Calculated properties

Crystal & Space group & System & Method & Result \\
\hline
ordered Ge0.125Si0.875 & P-4m2 & Sn replacing Ge (SnGe), 1 in 4 & r2SCAN & unit-cell parameter a 3.890 angstrom; unit cell dimension c 10.98 angstrom; avg. dopant–NN distance (4 neighbors) 2.528 angstrom; volume change per atom 1.546 % \\
Zn3Cd2Mg3O8 & P3m1 & neutral Mg-site vacancy (VMg) (site 1 of 3), 48-atom cell & PBEsol & net magnetic moment of the simulation cell (spin only) 1.993 μB; maximum spin magnetic moment on a single atom 0.275 μB \\
Mo3VS3Se5 & P3m1 & As substituting for Se (site 4 of 5), 1 in 15 & r2SCAN & DOS near EF (about ±0.4 eV) 0.284 states/eV per atom; spin polarization near the Fermi level -9.64 %; net magnetic moment of the simulation cell (spin only) 2.991 μB; maximum spin magnetic moment on a single atom 1.032 μB \\
Ga8CuMg2 & Cmmm & Al replacing Ga (AlGa) (site 2 of 3), 1 in 24 & r2SCAN & substitution energy 0.0 eV \\